Calculated properties

Crystal  Case  Functional  Remark  Adsorption energy before reaction (negative if bound) [eV]  Reaction energy (from the separated reactants to the separated products) [eV]  Reaction energy (from the separated reactants to the adsorbed products, before desorption) [eV]  Desorption energy of the gaseous product [eV]
α-quartz SiO2(10-10) carrying 7.6 vicinal silanols per nm² of surface  reaction O-H* + WF6 → O-WF5* + HF (first ligand exchange), 1.31 nm² surface cell  rev-vdW-DF2//r2SCAN+rVV10  not checked against measurements  -0.24  0.27  0.36  -0.09
Ge(110) surface with each topmost Ge atom bonded to one H atom  etch step (*Ge)(*GeH)2GeH + N2O(g) → (*GeH)2GeH-O-*Ge + N2(g) (N2O inserting O into the Ge-Ge back bond), 1.36 nm² surface cell  HSE06-D3(BJ)//r2SCAN+rVV10  not checked against measurements  -0.14  -2.37  -2.47  0.10